Relaxed structures from a DFT study of MgCp2 adsorbed on bare rutile TiO2(110)

They can include metastable forms and reference structures, such as a clean host or a free molecule. Learned potentials proposed many of the starting structures, and made any amorphous part.

A slab (C10H22MgO78Ti36), relaxed in r2SCAN+rVV10 with the first 54 atoms held:
147
Lattice="10.9719 0 0 3.3121 10.4601 0 0 0 31" pbc="T T F"
H 0.693 0.504 5
H 3.074 2.247 5
H 5.455 3.991 5
H 7.835 5.734 5
H 10.216 7.477 5
H 12.597 9.221 5
H 6.201 1.511 5.433
O 2.484 1.582 5.391
O 4.865 3.325 5.391
H 8.581 3.255 5.433
H 10.962 4.998 5.433
O 7.245 5.068 5.391
H 2.371 6.741 5.433
O 9.626 6.812 5.391
H 4.751 8.485 5.433
O 12.007 8.555 5.391
H 7.132 10.228 5.433
O 3.415 10.299 5.391
O 6.676 0.872 6.001
O 9.057 2.615 6.001
O 11.438 4.358 6.001
O 2.846 6.102 6.001
O 5.227 7.845 6.001
O 7.608 9.588 6.001
Ti 0 0 7.27
Ti 5.486 0 7.27
O 9.032 0.152 7.27
O 4.321 1.591 7.27
Ti 2.381 1.743 7.27
Ti 7.867 1.743 7.27
O 11.413 1.895 7.27
O 6.701 3.335 7.27
Ti 4.761 3.487 7.27
Ti 10.247 3.487 7.27
O 2.821 3.639 7.27
O 9.082 5.078 7.27
Ti 1.656 5.23 7.27
Ti 7.142 5.23 7.27
O 5.202 5.382 7.27
O 11.463 6.821 7.27
Ti 4.037 6.973 7.27
Ti 9.523 6.973 7.27
O 7.583 7.125 7.27
O 2.871 8.565 7.27
Ti 6.417 8.717 7.27
Ti 11.903 8.717 7.27
O 9.963 8.869 7.27
O 5.252 10.308 7.27
O 6.676 0.872 8.538
O 9.057 2.615 8.538
O 11.438 4.358 8.538
O 2.846 6.102 8.538
O 5.227 7.845 8.538
O 7.608 9.588 8.538
O 2.404 1.732 9.302
O 4.793 3.487 9.3
O 7.183 5.239 9.316
O 9.519 6.949 9.317
O 11.908 8.697 9.299
O 3.334 10.448 9.3
Ti 3.635 2.607 10.44
Ti 13.098 9.54 10.431
O 8.641 0.696 10.53
Ti 1.214 0.864 10.471
O 4.752 1.043 10.548
O 11.024 2.437 10.522
O 7.136 2.764 10.545
O 2.433 4.184 10.53
Ti 6.027 4.411 10.483
O 4.801 5.928 10.55
O 11.887 6.244 10.544
Ti 10.658 7.799 10.487
O 3.276 7.997 10.545
Ti 9.059 2.592 10.569
Ti 11.472 4.355 10.567
O 9.512 4.502 10.575
Ti 8.353 6.093 10.647
O 7.183 7.683 10.583
O 9.576 9.425 10.551
O 5.668 9.753 10.558
Ti 6.703 0.862 10.7
Ti 2.858 6.084 10.697
Ti 5.24 7.837 10.665
Ti 7.624 9.581 10.665
O 10.97 0.001 11.837
O 2.394 1.755 11.845
O 4.783 3.47 11.842
O 11.93 8.703 11.842
O 7.138 5.2 11.861
O 9.569 6.977 11.861
O 9.067 2.561 12.494
O 11.498 4.34 12.489
O 2.844 6.078 12.549
O 5.172 7.836 12.505
O 7.644 9.649 12.505
O 6.716 0.874 12.551
Ti 2.407 1.726 13.64
Ti 4.804 3.458 13.62
Ti 10.176 3.603 13.63
Ti 11.933 8.679 13.619
Ti 3.337 10.44 13.623
O 7.58 7.148 13.663
O 9.08 5.094 13.784
Ti 7.115 5.263 13.85
O 5.251 10.318 13.849
Ti 9.512 7.019 13.857
Ti 6.435 8.715 13.919
Ti 5.509 0.016 14.002
O 9.08 0.084 13.965
O 4.325 1.62 13.975
Ti 7.926 1.717 14.043
O 11.462 1.838 13.983
O 6.711 3.368 13.988
O 2.888 3.585 13.963
Ti 1.685 5.186 14.035
O 5.214 5.322 13.973
O 11.443 6.835 13.987
Ti 4.035 6.974 14.002
O 2.86 8.585 13.979
O 10.032 8.85 13.973
O 9.225 2.58 15.033
O 11.434 4.214 15.021
O 5.262 7.838 15.036
O 7.622 9.564 15.035
O 6.715 0.878 15.096
O 2.846 6.079 15.094
Mg 11.029 2.484 15.98
H 6.559 6.337 16.029
H 8.691 7.861 16.05
H 2.928 0.933 16.136
C 7.564 5.923 16.085
C 8.758 6.774 16.09
H 4.072 9.824 16.308
C 2.013 1.179 16.665
C 0.872 0.337 16.771
C 7.903 4.744 16.774
C 9.757 6.064 16.785
H 7.246 3.903 16.947
H 10.766 6.409 16.966
C 9.243 4.822 17.173
C 1.835 2.272 17.543
C 10.964 0.915 17.715
H 2.533 3.082 17.7
H 9.783 4.057 17.714
H 10.017 0.503 18.036
C 11.559 2.113 18.195
H 11.158 2.757 18.964

A slab (C10H22MgO78Ti36), relaxed in r2SCAN+rVV10 with the first 54 atoms held:
147
Lattice="10.9719 0 0 3.3121 10.4601 0 0 0 31" pbc="T T F"
H 0.693 0.504 5
H 3.074 2.247 5
H 5.455 3.991 5
H 7.835 5.734 5
H 10.216 7.477 5
H 12.597 9.221 5
H 6.201 1.511 5.433
O 2.484 1.582 5.391
O 4.865 3.325 5.391
H 8.581 3.255 5.433
H 10.962 4.998 5.433
O 7.245 5.068 5.391
H 2.371 6.741 5.433
O 9.626 6.812 5.391
H 4.751 8.485 5.433
O 12.007 8.555 5.391
H 7.132 10.228 5.433
O 3.415 10.299 5.391
O 6.676 0.872 6.001
O 9.057 2.615 6.001
O 11.438 4.358 6.001
O 2.846 6.102 6.001
O 5.227 7.845 6.001
O 7.608 9.588 6.001
Ti 0 0 7.27
Ti 5.486 0 7.27
O 9.032 0.152 7.27
O 4.321 1.591 7.27
Ti 2.381 1.743 7.27
Ti 7.867 1.743 7.27
O 11.413 1.895 7.27
O 6.701 3.335 7.27
Ti 4.761 3.487 7.27
Ti 10.247 3.487 7.27
O 2.821 3.639 7.27
O 9.082 5.078 7.27
Ti 1.656 5.23 7.27
Ti 7.142 5.23 7.27
O 5.202 5.382 7.27
O 11.463 6.821 7.27
Ti 4.037 6.973 7.27
Ti 9.523 6.973 7.27
O 7.583 7.125 7.27
O 2.871 8.565 7.27
Ti 6.417 8.717 7.27
Ti 11.903 8.717 7.27
O 9.963 8.869 7.27
O 5.252 10.308 7.27
O 6.676 0.872 8.538
O 9.057 2.615 8.538
O 11.438 4.358 8.538
O 2.846 6.102 8.538
O 5.227 7.845 8.538
O 7.608 9.588 8.538
O 2.387 1.714 9.315
O 4.774 3.466 9.292
O 7.177 5.229 9.302
O 9.542 6.961 9.31
O 11.927 8.704 9.307
O 3.351 10.455 9.314
Ti 5.971 4.359 10.421
O 8.638 0.703 10.525
O 11.018 2.445 10.548
Ti 3.578 2.555 10.461
O 7.124 2.769 10.536
O 2.427 4.186 10.521
O 4.804 5.917 10.53
Ti 8.398 6.094 10.53
O 11.89 6.255 10.543
Ti 10.725 7.841 10.485
O 9.585 9.421 10.543
Ti 13.158 9.571 10.476
Ti 1.205 0.83 10.578
O 4.75 1.027 10.562
Ti 9.063 2.58 10.564
Ti 11.483 4.345 10.559
O 9.502 4.511 10.553
O 7.193 7.668 10.552
O 3.291 7.99 10.563
O 5.679 9.738 10.588
Ti 6.699 0.862 10.699
Ti 2.86 6.086 10.694
Ti 5.258 7.816 10.673
Ti 7.634 9.561 10.674
O 4.777 3.485 11.832
O 7.127 5.213 11.826
O 11.919 8.719 11.839
O 2.418 1.761 11.857
O 9.552 6.974 11.865
O 3.305 10.44 11.861
O 6.717 0.872 12.548
O 9.033 2.567 12.481
O 11.496 4.374 12.472
O 2.86 6.061 12.546
O 5.236 7.777 12.517
O 7.677 9.568 12.517
Ti 10.301 3.434 13.596
Ti 4.773 3.476 13.614
Ti 7.162 5.22 13.618
Ti 11.913 8.717 13.623
Ti 2.409 1.701 13.714
O 11.445 1.87 13.768
O 9.078 5.063 13.777
Ti 9.566 6.909 13.774
O 5.285 10.296 13.764
Ti 3.333 10.436 13.793
O 11.479 6.849 13.945
O 7.613 7.062 13.892
O 9.079 0.108 13.985
O 4.331 1.616 13.955
Ti 7.883 1.758 14.038
O 6.69 3.358 13.96
O 2.871 3.587 13.978
Ti 1.692 5.209 14.023
O 5.243 5.323 13.977
Ti 4.066 6.95 14.006
O 2.854 8.57 13.955
Ti 6.454 8.691 13.953
O 10.029 8.832 13.96
Ti 8.839 10.441 14.001
O 9.139 2.701 15.023
O 11.367 4.302 14.995
O 6.715 0.872 15.095
O 2.852 6.078 15.094
O 5.251 7.848 15.054
O 7.625 9.569 15.052
H 9.022 7.826 15.927
H 2.838 0.782 16.047
H 4.057 9.584 15.975
C 0.674 0.184 16.214
C 1.821 1.056 16.318
C 9.229 6.84 16.338
Mg 10.161 3.686 16.41
H 7.17 5.967 16.394
C 8.207 5.921 16.709
C 10.624 0.737 17.003
C 1.478 2.119 17.148
C 10.384 6.526 17.099
H 11.332 7.044 17.06
H 9.647 0.304 17.17
H 2.133 2.928 17.445
C 11.099 1.938 17.574
C 8.724 5.048 17.672
C 10.092 5.435 17.923
H 8.158 4.306 18.222
H 10.625 2.458 18.404
H 10.74 5.031 18.691
